Calculated properties

C8H12MnN2O4S [Pmc2_1] | r2SCAN+rVV10 | separation of the two highest valence bands in the VBM spin channel: 0.04 eV
TcNaCl5 [C2/c] | r2SCAN+rVV10 | separation of the two highest valence bands in the VBM spin channel: 0.08 eV
Ac2FeN3 [Immm] | r2SCAN | separation of the two highest valence bands in the VBM spin channel: 0.09 eV
UAc2KS6 [R3] | r2SCAN+rVV10 | separation of the two highest valence bands in the VBM spin channel: 0.58 eV | energy offset to the valence-band maximum of the other spin channel: 0.59 eV
NiCs4As2 [R-3m] | r2SCAN+rVV10 | separation of the two highest valence bands in the VBM spin channel: 0.03 eV
FrCmTe2 [R-3m] | r2SCAN+rVV10 | separation of the two highest valence bands in the VBM spin channel: 0.00 eV
WInBa2O6 [I4/mmm] | r2SCAN+U | separation of the two highest valence bands in the VBM spin channel: 2.09 eV
C3H8CoN2O6 [P2_12_12_1] | r2SCAN+U+rVV10 | separation of the two highest valence bands in the VBM spin channel: 0.00 eV
WMgLa2O6 [P-1] | r2SCAN+U | separation of the two highest valence bands in the VBM spin channel: 0.02 eV
Cs3Ti2Cl9 [P63/mmc] | r2SCAN+U+rVV10 | separation of the two highest valence bands in the VBM spin channel: 0.00 eV
MnK2Br2F2 [I4/mmm] | r2SCAN+U | separation of the two highest valence bands in the VBM spin channel: 0.51 eV
LiTlUSe3 [Cmcm] | r2SCAN+rVV10 | separation of the two highest valence bands in the VBM spin channel: 0.00 eV